Calculated properties

amorphous HfO<sub>2</sub> with 6.7 OH per 100 Å² of surface, reaction Hf(NMe2)4 → HfC8H24N4(H)* (in which the surface's O-H bond parts, with what it took from the surface in brackets; Hf(NMe2)4 = tetrakis(dimethylamido)hafnium) at a full inhibitor layer of (3-aminopropyl)triethoxysilane (bound by APTES + H* → SiC7H18NO2* + C2H6O; 1.7 per nm²), less one molecule per cell,, cell footprint 1.19 nm², gas pressure set to 10 Pa / transition-state theory on r²SCAN+rVV10 (remark: not checked against measurements; from a constrained structure, not a true saddle; one patch of a glass that a learned potential made; the product can fall back, so it assumes a further step that takes 1 s; the reference layer relaxed to a lower form; with estimated vibrations) / log₁₀ of the net reaction rate per surface site (s⁻¹) at 150 °C, side reactions ignored: 3.8 / log₁₀ of the net reaction rate per surface site (s⁻¹) at 250 °C, side reactions ignored: -0.6 / log₁₀ of the net reaction rate per surface site (s⁻¹) at 350 °C, side reactions ignored: -3.8
bare Cu(111) surface, MoO2Cl2 adsorbed on a full inhibitor layer of acetic acid (bound by AcOH → C2H3O2* + ½ H2; 6.7 per nm²), less one molecule per cell,, cell footprint 1.48 nm², gas pressure set to 10 Pa / transition-state theory on rev-vdW-DF2//r²SCAN+rVV10 (remark: not checked against measurements; a small barrier may precede the bound state; the inhibitors move aside, over an unknown barrier; with estimated vibrations) / log10 θ<sub>eq</sub> of the intact molecule at 400 °C, neglecting reactions: -6.8